Calculated properties

hexagonal lanthanum oxide, C dopant on an O site (C_O), total magnetic moment 2 μB for q = 0 and 1 μB for q = -1 | HSE06 (remark: the host also self-traps holes; such energies were too low in their lab check) | vertical emission energy for radiative capture of a hole by the defect in charge state -1: 2.26 eV | vertical excitation energy from the VBM to the defect level, initial charge state 0: 3.75 eV
SnF4(001) facet, reaction Sn* + 4 F* + 2 N2H4(g) → Sn vacancy + SnF4(N2H4)2(g) at a top Sn atom (originally bonded to 6 F), A = 1.65 nm² per surface cell | RPBE//r²SCAN+rVV10 (remark: not checked against measurements) | energy change of the overall reaction per etched atom: -0.25 eV
perovskite polymorph of PbTiO3, (110)-oriented film under 0% biaxial strain, space group P1 | PBEsol (remark: not checked against measurements) | calculated bandgap energy: 1.78 eV
(NH2 + H)/AlN(10-10) (one Al-NH2 bond per top Al, one N-H bond per top N), surface N atom (bonded to 2 H and Al, and to Al of the adsorbate; donating 2 H bonds to N; level with the adsorbate-free surface's top heavy atom) beside the adsorbed product of the step N-AlEt2* + N2H4 → N-AlEt(NHNH2)* + C2H6 (earlier: AlEt3 monomer binds at N-H and loses Et as C2H6), 1.08 nm⁻² coverage | HSE06 ΔSCF on r²SCAN+rVV10 geometries (remark: its lab check passed, but had no case like this; the product may have lower forms) | E_B(N 1s) (adsorbate-free surface E_vac = 0, calibrated to one experimental line): 402.73 eV | XPS chemical shift of N 1s from the substrate component: 1.79 eV